Calculated properties

Formula  System  Functional  Remark  d_SAM (top uncoated-surface atom to top adsorbate atom, excl. H) [Å]
bare Ru(0001)  ordered monolayer of the carboxylic acid C8H8O2 (R-COOH → RCOO* + ½ H2, R = benzyl), 4.54 molecules per nm², 2 per cell  rev-vdW-DF2  this kind of calculation missed its lab check  7.1
pristine GaN(10-10)  ordered monolayer of the carboxylic acid C11H5F17O2 (R-COOH → RCOO* + H*, R = 1H,1H,2H,2H-perfluorodecyl, H* on a surface anion), 2.03 molecules/nm², 1 per cell  rev-vdW-DF2  this kind of calculation missed its lab check  9.5
Si(111), with one OH on each top Si atom  ordered monolayer of the aminosilane C16H37NSi (O-H* + R-SiMe2(NMe2) → O-SiMe2R* + HNMe2, R = dodecyl), 2.61 molecules per nm², 1 per cell  rev-vdW-DF2  this kind of calculation missed its lab check  10.3
rutile GeO2, clean (110) surface  ordered monolayer of the sulfonic acid C18H38O3S (R-SO3H → RSO3* + H*, R = octadecyl, H* on a surface anion), 3.74 molecules/nm², 2 per cell  rev-vdW-DF2  this kind of calculation missed its lab check; sensitive to the slab's thickness  17.1
diamond(111), with one H on each top C atom  ordered monolayer of the alkene C10H20 (C-H* + R-CH=CH2 → C-CH2CH2R*, R = octyl), 5.21 molecules per nm², 2 per cell  rev-vdW-DF2  this kind of calculation missed its lab check  12.4
clean wz-ZnO(10-10) surface  ordered monolayer of the carboxylic acid C12H25NO2 (R-COOH → RCOO* + H*, R = 11-aminoundecyl, H* on a surface anion), 3.98 molecules/nm², 2 per cell  rev-vdW-DF2  this kind of calculation missed its lab check  12.2
pristine Pd(111)  ordered monolayer of the thiol C10H5F17S (R-SH → RS* + ½ H2, R = 1H,1H,2H,2H-perfluorodecyl), 2.54 molecules/nm², 1 per cell  rev-vdW-DF2  this kind of calculation missed its lab check; r2SCAN+rVV10's magnetism here may be an artefact  11.0
clean α-Al2O3(0001) surface  ordered monolayer of the carboxylic acid C7HF5O2 (R-COOH → RCOO* + H*, R = pentafluorophenyl, H* on a surface anion), 3.41 molecules/nm², 2 per cell  rev-vdW-DF2  this kind of calculation missed its lab check  7.3
bare WC(0001), ending in W  ordered monolayer of the phosphonic acid C18H39O3P (R-PO(OH)2 → RPO3H* + ½ H2, R = octadecyl), 3.42 molecules/nm², 1 per cell  rev-vdW-DF2  this kind of calculation missed its lab check  17.3
pristine MgO(100)  ordered monolayer of the amine C12H27N (R-NH2 → RNH2*, R = dodecyl), 3.79 molecules/nm², 1 per cell  rev-vdW-DF2  this kind of calculation missed its lab check  12.0
pristine Ag(111)  ordered monolayer of the phosphonic acid C6H7O3P (R-PO(OH)2 → RPO3* + H2, R = phenyl), 3.97 molecules/nm², 2 per cell  rev-vdW-DF2  this kind of calculation missed its lab check  6.9
silanol-terminated alpha-quartz SiO2(0001) (9.7 OH nm⁻², all geminal)  ordered monolayer of the silanetriol C7H10O3Si (O-H* + R-Si(OH)3 → O-Si(OH)2R* + H2O, R = benzyl), 4.87 molecules/nm², 2 per cell  rev-vdW-DF2  this kind of calculation missed its lab check; the silanes aren't cross-linked; includes a rearrangement of the surface  7.2
pristine Pt(111)  ordered monolayer of the thiol C6H5F9S (R-SH → RS* + ½ H2, R = 1H,1H,2H,2H-perfluorohexyl), 3.75 molecules/nm², 1 per cell  rev-vdW-DF2  this kind of calculation missed its lab check  9.2
pristine TiN(100)  ordered monolayer of the phosphonic acid C12H24F3O3P (R-PO(OH)2 → RPO3H* + ½ H2, R = 12,12,12-trifluorododecyl), 3.2 molecules/nm², 2 per cell  rev-vdW-DF2  this kind of calculation missed its lab check  13.2
bare CoSi2(111), ending in a Si-Co-Si trilayer  ordered monolayer of the phosphonic acid C4H11O3P (R-PO(OH)2 → RPO3H* + ½ H2, R = butyl), 3.28 molecules/nm², 2 per cell  rev-vdW-DF2  this kind of calculation missed its lab check; a proton has passed between the heads, so the equation gives their average form; includes a rearrangement of the surface  6.1
bare Ir(111)  ordered monolayer of the thiol C10H5F17S (R-SH → RS* + ½ H2, R = 1H,1H,2H,2H-perfluorodecyl), 2.62 molecules per nm², 1 per cell  rev-vdW-DF2  this kind of calculation missed its lab check  11.4
pristine Ti(0001)  ordered monolayer of the phosphonic acid C4H11O3P (R-PO(OH)2 → RPO3H* + ½ H2, R = butyl), 4.49 molecules/nm², 1 per cell  rev-vdW-DF2  this kind of calculation missed its lab check; r2SCAN+rVV10's magnetism here may be an artefact; without spin, though the layer may be magnetic  7.6
pristine Rh(111)  ordered monolayer of the amine C10H6F17N (R-NH2 → RNH2*, R = 1H,1H,2H,2H-perfluorodecyl), 3.22 molecules/nm², 2 per cell  rev-vdW-DF2  this kind of calculation missed its lab check  13.0
4H-SiC(0001), with one OH on each top Si atom  ordered monolayer of the silanetriol C11H24O3Si (O-H* + R-Si(OH)3 → O-Si(OH)2R* + H2O, R = undec-10-enyl), 3.49 molecules per nm², 2 per cell  rev-vdW-DF2  this kind of calculation missed its lab check; on the hexagonally stacked one of this polytype's two terraces; the silanes aren't cross-linked  11.3
bare monoclinic HfO2(001)  ordered monolayer of the thiol C6HF5S (R-SH → RS* + H*, R = pentafluorophenyl, H* on a surface anion), 1.9 molecules per nm², 1 per cell  rev-vdW-DF2  this kind of calculation missed its lab check; the reference surface relaxed to a lower form  4.6
pristine NiAl(110)  ordered monolayer of the phosphonic acid C8H19O3P (R-PO(OH)2 → RPO3H* + ½ H2, R = octyl), 3.46 molecules/nm², 2 per cell  rev-vdW-DF2  this kind of calculation missed its lab check  10.1
bare RuAl(110)  ordered monolayer of the thiol C11H24OS (R-SH → RS* + ½ H2, R = 11-hydroxyundecyl), 5.32 molecules per nm², 2 per cell  rev-vdW-DF2  this kind of calculation missed its lab check; r2SCAN+rVV10's magnetism here may be an artefact  16.6
pristine RuO2(110)  ordered monolayer of the alcohol C8H18O (R-OH → RO* + H*, R = octyl, H* on a surface anion), 3.4 molecules/nm², 2 per cell  rev-vdW-DF2  this kind of calculation missed its lab check; r2SCAN+rVV10's magnetism here may be an artefact; without spin, though the layer may be magnetic  7.3
pristine Mo(110)  ordered monolayer of the carboxylic acid C12H22O2 (R-COOH → RCOO* + ½ H2, R = undec-10-enyl), 4.77 molecules/nm², 1 per cell  rev-vdW-DF2  this kind of calculation missed its lab check; a carboxylate has bent over, and binds through its carbon too  13.4